[r²SCAN] GdCo5 (P6/mmm): density = 9.02 g/cm³, energy above competing phases = 7 meV/atom, cohesive energy = 4.67 eV/atom, states at Fermi level = 1.20 per eV per atom; vs experimental value: density 8.828 g/cm³ (CaCu5 type, X-ray density)
[r²SCAN] anti-bixbyite Ca3N2, spin polarisation off: density = 2.66 g/cm³, cohesive energy = 4.12 eV/atom; vs experimental value: Ca3N2 (Ia-3): density 2.63 g/cm³ (288 to 298 K)
[HSE06+D3] SnTe7S16 (No. 166): density = 4.53 g/cm³, energy above competing phases = 128 meV/atom
[r²SCAN+rVV10] CuZn2AlS4 (No. 121): density = 3.87 g/cm³, energy above competing phases = 1 meV/atom, cohesive energy = 3.91 eV/atom